## GaAl2P3 in C222
PBEsol results
formation energy from the elements: -0.52 eV per atom

## GaAl2BSb4 in Pm
DD-r2SCANH results
calculated minimum direct band gap: 0.905 eV

## MgLa2ZrO in P4/mmm
r²SCAN results
N(E) within ~0.4 eV of E_F: 0.917 states/eV per atom
maximum phonon frequency at Γ (simulation cell): 488.5 cm-1

## La₂GeMoO₈ in I4̄, no. 82
HSE06 results
volume: 13.6 Å^3/atom

## Mg₂Ge₂P₃Bi in C2, no. 5
PBEsol results
calculated electronic band gap: 0.69 eV

## Ta₇Pt in I4/mmm, no. 139, -0.5% [100] uniaxial strain
LDA (VWN) results
N(E) within ~0.2 eV of E_F: 0.699 states/eV per atom

## Cd₄Pb₂Se₅Te in P3m1, no. 156, at 0.5 GPa
r²SCAN results
mass per unit volume: 5.868 g/cm3
avg. NN distance r_NN: 2.733 Å
mean Pb-site bond distance (CN = 4): 2.966 Å

## tungsten mononitride (WN) in Pm3̄m, no. 221, (001)-plane biaxial strain: -2%
r²SCAN results
mass per unit volume: 14.78 g/cm3
avg. NN distance r_NN: 2.009 Å
minimum first-shell distance around W: 2.009 Å
maximum first-shell bond length around tungsten: 2.065 Å
strain perpendicular to the (001) plane: 0.703 %
expt.: unstrained WN (hexagonal, P-6m2): density = 15940 kg/m³

## Zr2RuIn in P4/mmm
revTPSS results
remark: doubtful: it includes the strain energy of another functional's geometry
formation energy from the elements: -0.45 eV per atom

## iodine trifluoride (IF₃) in Cmc2₁, no. 36
HSE06+D3(BJ) results
remark: doubtful: the cell's symmetry or starting geometry may have kept it from a lower structure
calculated electronic band gap: 3.63 eV

## BaAg₂Cl₈ in I422, no. 97
PBEsol results
m_e*: 0.86 m₀

## Cs₂SI₄ in I4/mmm, no. 139
HSE06 results
remark: without LO-TO splitting
ω_max(Γ): 178 cm-1

## LaZnPN in R3m, no. 160
PBEsol results
volume: 19.1 Å^3/atom

## Ni₇Cu in Fm3̄m, no. 225, keeping the Pd₇Cu lattice
r²SCAN results
avg. NN distance r_NN: 2.740 Å
mean Ni-site bond distance (CN = 12): 2.740 Å

## Al₂Ge₄O₁₁ in P1̄, no. 2
PBEsol results
calculated minimum direct band gap: 1.851 eV

## ZrSSe in P3m1, no. 156, (0001)-plane biaxial strain: +2%
r2SCAN+D3(BJ) results
calculated minimum direct band gap: 1.458 eV